DFT results

Sr2RhPdN in P4/mmm by DFT (r2SCAN) (remark: metallic, and in good metals electrons carry most of the heat) => B/G 2.10, compressional wave velocity 4.46 km/s, transverse sound velocity 2.41 km/s, average sound speed v_avg 2.69 km/s, Debye temperature θD 287 K, κL,min 0.67 W/(m·K)
triclinic YSc3B4O12 in No. 2 by DFT (r2SCAN) => B/G 2.18, compressional wave velocity 8.61 km/s, transverse sound velocity 4.59 km/s, average sound speed v_avg 5.13 km/s, Debye temperature θD 698 K, κL,min 2.1 W/(m·K)
trigonal Cu4Ni7Co in No. 164 by DFT (r2SCAN) (remark: metallic, and in good metals electrons carry most of the heat) => B/G 2.31, compressional wave velocity 5.78 km/s, transverse sound velocity 3.03 km/s, average sound speed v_avg 3.39 km/s, Debye temperature θD 456 K, κL,min 1.3 W/(m·K)
orthorhombic Sn2CrSe4 in No. 55 by DFT (r2SCAN) (remark: metallic, and in good metals electrons carry most of the heat) => B/G 1.78, compressional wave velocity 2.45 km/s, transverse sound velocity 1.39 km/s, average sound speed v_avg 1.55 km/s, Debye temperature θD 156 K, κL,min 0.34 W/(m·K)
orthorhombic Bi3AlBa3 in No. 64 by r2SCAN+rVV10 => B/G 1.94, compressional wave velocity 2.90 km/s, transverse sound velocity 1.60 km/s, average sound speed v_avg 1.78 km/s, Debye temperature θD 155 K, κL,min 0.29 W/(m·K)
rhombohedral Sn5P6O24 in No. 148 by DFT (r2SCAN) => B/G 1.41, compressional wave velocity 5.78 km/s, transverse sound velocity 3.49 km/s, average sound speed v_avg 3.86 km/s, Debye temperature θD 484 K, κL,min 1.3 W/(m·K)
Sr4GeAs4 in P-43n by r2SCAN+rVV10 => B/G 1.61, compressional wave velocity 4.35 km/s, transverse sound velocity 2.54 km/s, average sound speed v_avg 2.81 km/s, Debye temperature θD 273 K, κL,min 0.56 W/(m·K)
CuPdF4 in Pc by DFT (r2SCAN) => B/G 3.47, compressional wave velocity 4.61 km/s, transverse sound velocity 2.10 km/s, average sound speed v_avg 2.37 km/s, Debye temperature θD 303 K, κL,min 0.91 W/(m·K)
triclinic Ag2PdS2O8 in No. 2 by DFT (r2SCAN) => B/G 5.09, compressional wave velocity 3.34 km/s, transverse sound velocity 1.32 km/s, average sound speed v_avg 1.49 km/s, Debye temperature θD 183 K, κL,min 0.57 W/(m·K)
rhombohedral C18H48GeSi4 in No. 146 by r2SCAN+rVV10 => B/G 1.89, compressional wave velocity 3.84 km/s, transverse sound velocity 2.14 km/s, average sound speed v_avg 2.38 km/s, Debye temperature θD 343 K, κL,min 1.1 W/(m·K)
SrAu2P4 in Fddd by DFT (r2SCAN) => B/G 3.22, compressional wave velocity 3.24 km/s, transverse sound velocity 1.52 km/s, average sound speed v_avg 1.71 km/s, Debye temperature θD 181 K, κL,min 0.44 W/(m·K)
tetragonal Pd6ZrY in No. 123 by DFT (r2SCAN) (remark: metallic, and in good metals electrons carry most of the heat) => B/G 2.12, compressional wave velocity 5.02 km/s, transverse sound velocity 2.70 km/s, average sound speed v_avg 3.01 km/s, Debye temperature θD 352 K, κL,min 0.89 W/(m·K)